{"compound": "NiPd4O5", "space_group": "Ama2", "method": "r²SCAN+U", "mean atomic volume [Å3/atom]": 12.2}
{"compound": "Ba2TbInSe5", "space_group": "Cmc2_1", "method": "r²SCAN+rVV10", "ρ [g/cm³]": 5.85, "formation energy ΔEcp relative to the most competing phases [meV atom⁻¹]": -10}
{"compound": "Be2GeO4", "space_group": "I-42d", "method": "r²SCAN, quasi-harmonic to first order", "average linear CTE at room temperature (r2SCAN) [ppm/°C]": 4.1, "r²SCAN mean coefficient of linear thermal expansion (CLTE) between 300 and 1000 K [ppm/°C]": 6.6, "mode-averaged Grüneisen parameter at room temperature calculated with the r²SCAN functional": 0.77, "isochoric temperature derivative of pressure at room temperature from r2SCAN [MPa/K]": 2.19}
{"compound": "CaZr4P5", "space_group": "R-3m", "method": "r²SCAN", "net magnetization [μB/atom]": 0.00}
{"compound": "Lu3Sc4MgIr8", "space_group": "Pmmm", "method": "phonons alone in r²SCAN, at 300 K", "r2SCAN electron mean free path at room temperature [nm]": 85.9}
{"compound": "sodium metaniobate", "space_group": "R-3", "experiment": "NaNbO3 (orthorhombic, Pbcm): formation enthalpy = -1287 kJ/mol (298 K)", "method": "r²SCANh", "ΔHf [eV/atom]": -2.72}
{"compound": "In3S4(100) surface", "space_group": "C2/m", "method": "r²SCAN", "ionization energy [eV]": 5.64}
{"compound": "LaCuO3", "space_group": "P2_1/c", "method": "r²SCAN+U", "ΔHf [eV/atom]": -2.25}